formula  space group  case  functional  remark  calculated band gap [eV]  observed
VS<sub>2</sub>  R3m, rhombohedral  0.5 GPa  HSE06+D3(BJ)  doubtful  0.6  -
C<sub>2</sub>H<sub>8</sub>ClNOGe  P-1, triclinic  3 GPa  r2SCAN  -  4.4  -
BeCd<sub>3</sub>S<sub>2</sub>Se<sub>2</sub>  R3m, rhombohedral  -  GW (G0W0@r2SCAN)  -  2.1  -
AgAuNiBi  P3m1, trigonal  -  PBEsol  -  0.0  -
LiMg<sub>2</sub>La  Fm-3m, cubic  -  LDA  -  0.0  -
NaClF  I4/mmm, tetragonal  +1.6% (110) biaxial strain  SCAN0  -  4.6  -
NbP<sub>2</sub>  C2/m, monoclinic  +1% (001) biaxial strain  HSE06  doubtful: the cell isn't fully relaxed  0.0  -
AgAlS<sub>2</sub>  P3m1, trigonal  -  B3LYP  -  3.0  AgAlS2 (chalcopyrite, I-42d): band gap = 3.13 eV